Calculated properties

1. gaseous MoO2Cl2(thf), name: dichlorodioxo(tetrahydrofuran)molybdenum: ωB97M-V//ωB97X-D3(BJ) proportion of Mo 4d character in the extra electron's orbital at the fragmented anion geometry 60 %, proportion of Cl 3p character in the extra electron's orbital at the fragmented anion geometry 17 %, proportion of O 2p character in the extra electron's orbital at the fragmented anion geometry 16 %, fraction of the fragmented anion's excess-electron orbital lying outside the occupied free-atom shells 5 %, √⟨r²⟩ for the orbital holding the added electron in the fragmented anion 1.6 angstrom